DFT results

Q: What does r2SCAN meta-GGA give for molybdenum on the titanium site (Mo$_{Ti}$) in amorphous TiO (atomic ratio Ti:O = 33.3:66.7) (mean of the individual site values) (remark: the same calculation in HSE06 failed its lab check; a learned potential made the glass)?
A: The transition level above valence band (+2/+1) is 2.21 eV, the transition level above valence band (+1/0) is 2.60 eV and the transition level above valence band (0/-1) is 2.94 eV.

Task: estimate the HSE06 hybrid DFT result for a carbon interstitial (C$_{i}$) in amorphous SiNO (atomic ratio Si:N:O = 40:40:20) (mean of the individual site values) (remark: this method failed its lab check in oxides; a learned potential made the glass).
Answer: transition level above valence band (-1/-2) 3.23 eV, transition level below conduction band (-1/-2) 1.46 eV, transition level above valence band (+2/0) 1.19 eV, transition level below conduction band (+2/0) 3.49 eV, transition level above valence band (0/-2) 3.06 eV and transition level below conduction band (0/-2) 1.63 eV

Q: What does HSE06 hybrid DFT give for the oxygen self-interstitial (O$_{i}$) in amorphous TaO (atomic ratio Ta:O = 28.6:71.4) (mean of the individual site values) (remark: this method failed its lab check; a learned potential made the glass)?
A: The transition level above valence band (0/-2) is 2.02 eV, the transition level below conduction band (0/-2) is 2.86 eV, the transition level above valence band (+1/-2) is 1.97 eV and the transition level below conduction band (+1/-2) is 2.92 eV.